Simulation summary

α-Al2O3 (surface orientation (1-102), no adsorbates), ordered monolayer of the sulfonic acid C4H10O3S (R-SO3H → RSO3* + H*, R = butyl, H* on a surface anion), surface density 2.74 molecules per nm², 2 in each cell by r2SCAN+rVV10 on rev-vdW-DF2 geometries (remark: not checked against measurements) -> average reaction energy per adsorbate (uncoated surface and gas as reference, negative = favourable) -3.92 eV
uncoated NiAl(110) substrate, ordered monolayer of the carboxylic acid C12H24O3 (R-COOH → RCOO* + ½ H2, R = 11-hydroxyundecyl), surface density 4.33 molecules per nm², 1 in each cell by optB88-vdW on rev-vdW-DF2 geometries (remark: not checked against measurements; noisy by about 0.05 eV) -> bare-surface work function Φ0 4.92 eV
the reaction CH3CH2CH3* → CH3CHCH3* + H* on Si/Ti-terminated Ti5Si3(0001) by rev-vdW-DF2 (remark: not checked against measurements; the program warned about an electronic state) -> reaction energy with each species adsorbed separately -1.77 eV
uncoated GaN(10-10) substrate, ordered monolayer of the thiol C4H10S (R-SH → RS* + H*, R = butyl, H* on a surface anion), surface density 4.06 molecules per nm², 2 in each cell by rev-vdW-DF2 (remark: this kind of calculation missed its lab check; such tilts were far too large) -> average tail tilt angle from the surface normal 50 deg
adsorbate-free Si(100) with tilted dimers in a p(2×2) arrangement, band of the skeletal bend at CH bonded to two C and Hf (mixed with the bend of CH bonded to two C and Hf; skeletal bend at Hf bonded to five C, two N and two Si; the higher in wavenumber of 2 such; one mode per cell) at the reacting site after the step HfCp(NMe2)3 → Hf(C5H5)(NMe2)2* + NMe2*, 1.2 nm² per periodic cell by PBEsol (remark: not checked against measurements; the product may have lower forms; rough, from few k-points) -> total in-plane IR intensity per cell (both components added) 17 km/mol
clean (10-10) AlN, reaction B(C2H5)3(g) → B(C2H5)2* + C2H5* (dissociative adsorption; B(C2H5)2 goes to the N atom and C2H5 to the Al atom) at two top atoms that face each other across a trough (bare Al and bare N), A_cell = 1.23 nm² by rev-vdW-DF2//r2SCAN+rVV10 (remark: r2SCAN+rVV10 missed its lab check on barriers) -> barrier height ΔE‡ referenced to the adsorbed reactant state 0.30 eV, energy of the transition state with respect to the infinitely separated reactants -1.50 eV, reverse activation barrier Ea,r 0.23 eV, overall ΔE‡ (greatest rise from any state to any that follows it) 0.30 eV
am-Ga2O3, O atom (bonded to 3 Ga; 3.63 Å from the defect) at an O vacancy holding two H (charge +2; as one H on metal and a hydroxyl; the missing O was bonded to 3 Ga; nearest metals Ga at 1.9 Å, Ga at 2.3 Å, Ga at 2.5 Å, Ga at 2.7 Å and Ga at 2.9 Å) by HSE06 on r2SCAN geometries (remark: such values missed their lab check; a learned potential made the glass) -> ¹⁷O C_Q 6.08 MHz
the aqueous cleavage of the Ge-O bond of Ge(OGeH3)2(OH)-OGeH3 (a cluster model of GeO2) by acid hydrolysis with H3O⁺, 3 further explicit waters, etchant at 1 mol/L, associative path by B3LYP-D4/C-PCM (remark: this method missed its lab check; probably too high, as the hydronium must stay beside the bond) -> Gibbs free energy increase at 25 °C between the two points that define the ωB97M-V barrier 41.0 kJ/mol
Si–O scission of SiF-O by HF in water, at a corner of a Si6O9 prism on the edge connecting its two triangles, the other corners carrying H, as a cluster model for SiO2, with 3 extra explicit water molecules and 1 M etchant, via an associative route by B3LYP-D4/C-PCM (remark: this method missed its lab check) -> Gibbs free energy increase at 25 °C between the two points that define the ωB97M-V barrier 43.9 kJ/mol
SiO2 on a 4H-SiC(1-100) substrate, added C atom (bonded to 1 O at 1.18 Å and 1 C at 1.46 Å with an angle of 132°; 1.1 Å into the amorphous SiO2 from the interface) at interstitial C (charge -1; spin moment 1 μB; 1.1 Å into the amorphous SiO2 from the interface) in a stack by HSE06 (remark: one small model of the interface; includes a wider rearrangement of the stack; atoms move off their sites) -> C IAO charge (ground state) 0.27 e
one Cl atom replacing one O atom in amorphous Ga-Zn oxide (Ga:Zn atomic ratio 1:5) by HISS (remark: a learned potential made the glass; not checked against measurements) -> intersite standard deviation of the energy change on filling the oxygen vacancy (per ½Cl2 consumed, vacant site charge +2, filled site charge +1, εF at the CBM) 0.74 eV
amorphous ternary oxide containing gallium and zinc in a mole ratio of 1 to 2, O atom (bonded to 1 Ga and 3 Zn at 1.91 to 2.02 Å), undefected host, quenched structure no. 4 by r2SCAN with semicore states (remark: such values missed their lab check; a learned potential made the glass; the sign means little, as η is near 1) -> ¹⁷O C_Q -1.54 MHz